Formula  Symmetry  Case  Functional  Remark  Result
aqueous oxidation of the Si-H bond of Si(NH2)3-H (a cluster model of hydrogen-rich nitride or polysilazane) by H2O2  -  reactants plus 3 explicit H2O, etchant conc. 1 M, multistep oxidative route  ωB97M-V/C-PCM//B3LYP-D4  this method missed its lab check; the vibrations don't confirm a saddle  Gibbs energy of the first transition state relative to the separated reactants (Si-O forms, 25 °C) 61.5 kJ/mol
bare Co(0001)  -  ordered monolayer of the amine C18H39N (R-NH2 → RNH2*, R = octadecyl), 3.81 molecules per nm², 1 per cell  BEEF-vdW on rev-vdW-DF2 geometries  not checked against measurements; uncertain by about 0.2 μB  change in the ferromagnetic slab's spin moment on coating -0.2 μB per molecule
trimethylaluminum (TMA) adsorbed on clean Ti(0001)  -  0.84 intact molecules per nm²  rev-vdW-DF2  the same calculation in r2SCAN+rVV10 missed its lab check; the program warned about an electronic state; at best metastable, as a reacted form is lower in r2SCAN+rVV10  adsorption energy (against half a free Al2Me6 molecule) -2.05 eV
magnesium- and silicon-codoped wurtzite GaN, with 8.33% and 8.33% of cation sites occupied, respectively  -  (0001) layer biaxially strained by 0%, one Ga40Mg4Si4N48 quasirandom cell, no configurational averaging  r2SCAN meta-GGA  the same calculation in r2SCAN+rVV10 missed its lab check  optical permittivity perpendicular to c 5.20; optical permittivity along c 5.36
gaseous SiCl4(thf)  -  thf: tetrahydrofuran  PBE0-D3(BJ)  -  dipole moment 2.27 D; HOMO energy -7.23 eV; calculated HOMO-LUMO gap 6.52 eV; zero-point energy 329.1 kJ/mol; standard entropy at 298 K 493 J/(mol K); harmonic wavenumber of the strongest infrared band 600 cm-1
a-In–Ga–Zn–O with cation ratio In:Ga:Zn = 1:3:6  -  O atom (neighbours Ga at 1.83 Å (which has 4 O), Zn at 1.94 Å (4 O), In at 2.18 Å (5 O)), defect-free quenched configuration #3, spectral broadening 1 eV, measured ZnO peak used as the energy calibration standard  r2SCAN with a full core hole  such values missed their lab check; a learned potential made the glass  onset of the O K-edge absorption (where the cross-section reaches 0.25 Mb) 532.10 eV; centroid of the O K-edge absorption (over 528 to 548 eV) 538.18 eV; peak energy of the O K-edge absorption (1st of 3 peaks) 534.9 eV; peak energy of the O K-edge absorption (2nd of 3 peaks) 537.5 eV; peak energy of the O K-edge absorption (3rd of 3 peaks) 544.0 eV
aqueous cleavage of the Si-N bond of Si(NH2)2(OH)-NHSiH3 (a cluster model of silicon nitride) by water (helped by acetic acid)  -  3 additional explicit water molecules, 1 M etchant, associative mechanism  r2SCAN-D4/SMD//B3LYP-D4  this method missed its lab check; the change with temperature is unreliable; probably overstates the barrier, as another protonated group would leave first; ωB97M-V's Si-N barriers are far below those from measured etch rates  log10 of the Eyring rate per bond in s⁻¹ (80 °C, 1 mol/L of etchant) 7.3
wurtzite Al0.67Sc0.33N with Ga on 33.3% of the cation sites  -  stress-free, one quasi-random Sc16Al16Ga16N48 cell  HSE06 on r2SCAN+rVV10 geometries  this method missed its lab check  calculated band gap (counting any defect levels) 4.34 eV
gaseous Zr(MeCp)(OMe)  -  name: methoxo(methylcyclopentadienyl)zirconium  PBE0-D3(BJ)//ωB97X-D3(BJ)  the singlet is spin-contaminated, so the true gap is probably about twice this  electronic energy of the singlet relative to the triplet 0.15 eV
polar orthorhombic HfO2 (space group 29) with cation-site Ca at 3.12% and compensating O vacancies on 1.56% of the O sublattice  -  mechanically free, single SQS configuration Hf31CaO63, uniform polarization flip, spacer layers turn polar and polar layers turn into spacers  HSE06 on r2SCAN+rVV10 geometries  not checked against measurements; may be too low, as this method's own top may lie elsewhere; another path to the same state is lower  switching barrier 57.9 meV per formula unit
amorphous InGaZnO4  -  O atom (of a hydroxyl; neighbours Ga at 1.90 Å (which has 4 O), In at 2.29 Å (5 O); H at 0.985 Å; 0.98 Å from the defect) at interstitial H (charge +1; as a hydroxyl; nearest metals Ga at 2.4 Å, Zn at 2.5 Å, In at 2.7 Å, Ga at 2.8 Å and In at 3.1 Å)  r2SCAN meta-GGA  such values missed their lab check; a learned potential made the glass  quadrupole coupling C_Q of ¹⁷O 6.08 MHz; field-gradient asymmetry η 0.52
RuF2(CO)4 → RuF2(CO)3 + CO (gas phase)  -  -  r2SCAN-D4//ωB97X-D3(BJ)  not checked against measurements  bond dissociation energy at 0 K 0.99 eV
bare GaN(10-10) surface  -  surface Ga atom (bonded to 3 N, and to Cl of the adsorbate; 0.1 Å below the adsorbate-free surface's top heavy atom; one of 2 alike) beside the adsorbed product of the step MoO2Cl2 → MoO2Cl* + Cl*, adsorption density 1.01 nm⁻²  PBEsol ΔSCF on r2SCAN+rVV10 geometries  its lab check passed, but had no case like this; its calibration, in a metal, may not carry over; the product may have lower forms  core-level Ga 2p3/2 binding energy (from the vacuum level of the adsorbate-free surface, calibrated to one measured line) 1121.76 eV
5-fold site of α-AlF3(01-12)  -  reaction Al* + 3 F* + CH4(g) → Al vacancy + AlF2(CH3)(g) + HF(g) at a top Al atom (originally bonded to 5 F), periodic surface cell, 1.92 nm² in area  HSE06-D3(BJ)//r2SCAN+rVV10  r2SCAN+rVV10 missed its lab check on which materials etch  overall reaction energy per atom removed 6.86 eV
monoclinic AuAl intermetallic  P2_1/m, No. 11  0.2 at.% excess Al, monoclinic angle β = 92°  r2SCAN + transition-state theory with r2SCAN vibrations  this method missed its lab check on diffusion in compounds; a lower path may exist  Arrhenius activation energy at 300 °C of the net-transport (not tracer) diffusivity of whole formula units (across (001)) 1.96 eV; log10 of the net-transport (not tracer) diffusivity of whole formula units in cm²/s at 100 °C (across (001)) -25.5; log10 of the net-transport (not tracer) diffusivity of whole formula units in cm²/s at 300 °C (across (001)) -17.5; log10 of the net-transport (not tracer) diffusivity of whole formula units in cm²/s at 400 °C (across (001)) -14.9; prefactor of the net-transport (not tracer) diffusivity of whole formula units (across (001)) 0.6 cm²/s; activation volume of the net-transport (not tracer) diffusivity of whole formula units (across (001)) 0.89 atomic volumes
hexagonal BaPd5 intermetallic  P6/mmm, No. 191  at the r2SCAN equilibrium geometry  r2SCAN meta-GGA  -  product ρλ of resistivity and mean free path (constant mean free path, along a) 14.3 ×10⁻¹⁶ Ω m²; product ρλ of resistivity and mean free path (constant mean free path, along c) 8.03 ×10⁻¹⁶ Ω m²; product ρλ of resistivity and mean free path (constant mean free path, from the conductivity's mean over directions) 11.3 ×10⁻¹⁶ Ω m²
polar orthorhombic (Pca21) Hf0.5Zr0.5O2 with Ga on 12.5% of the cation sites and Ta on 12.5% of the cation sites  -  zero stress, single Hf12Zr12Ga4Ta4O64 SQS, single domain, axis 1 ∥ long axis, axis 3 ∥ P (fluorite reference)  DFT-LDA  not checked against measurements; uncertain, as one strain is very soft; functionals disagree widely  piezoelectric constant d33 -2.6 pm/V
a single Mo adatom on Ta(110) with Mg in a quarter of its top layer  -  -  r2SCAN+rVV10  this method missed its lab check on metal adatoms; the added element's arrangement is assumed; one such structure, met by chance  adsorption energy from the free atom, once it has entered or rearranged the surface -6.695 eV
antipolar Pbca phase of Hf0.25Zr0.75O2 with 3.12% Ce substitution on the cation sublattice  -  no applied stress, one SQS realization with cell contents Zr24Hf7CeO64  DFT (PBEsol)  -  shortest edge of the pseudocubic cell 5.030 Å; middle edge of the pseudocubic cell 5.078 Å; longest edge of the pseudocubic cell 5.250 Å
α-quartz SiO2  P3_221, No. 154  (S_O–O_i) defect complex, q = 0, point group C1  r2SCAN meta-GGA  -  bond length O-Si (at the defect) 1.631 Å; net spin moment 0 μB
Si(OSiH3)2(OH)–OSiH3 + H2O (aqueous Si–O cleavage assisted by H2SO4, SiO2 cluster model)  -  3 additional explicit water molecules, 1 M preassociated etchant, associative pathway  ωB97M-V/SMD//B3LYP-D4  this method missed its lab check; in ωB97M-V/SMD it lies below a neighboring minimum, so is no barrier from that side  Gibbs energy of the second transition state relative to the separated reactants (H transfer, 25 °C) 66.8 kJ/mol
amorphous indium-gallium oxide (1:2 In:Ga)  -  O atom (bonded to 1 In and 2 Ga; 3.76 Å from the defect) at interstitial H (charge +1; as a hydroxyl; nearest metals Ga at 2.3 Å, In at 2.5 Å, In at 2.5 Å, Ga at 2.7 Å and Ga at 2.9 Å)  r2SCAN meta-GGA  such values missed their lab check; a learned potential made the glass  quadrupole coupling C_Q of ¹⁷O 6.59 MHz; field-gradient asymmetry η 0.26
the gas-phase reaction CH3CHCHCCH → CH2CHCHCCH + H  -  -  a collision-limit estimate on ωB97M-V//PBE0-D3(BJ) with Lindemann falloff  not checked against measurements  log10 of an upper bound on the rate constant in s⁻¹ (300 °C, in 100 Pa of N2) -15.0
aqueous conversion of [TiOCl2(H2O)3] (distorted octahedral, singlet) to [TiCl2(OH)2(H2O)2] (octahedral, singlet)  -  liquid water as the balancing species  LC-ωPBE-D3(BJ)/SMD//B3LYP-D4 with no outer waters  not checked against measurements; a structure keeps a stray imaginary mode  standard Gibbs energy change at 25 °C 2.2 kJ/mol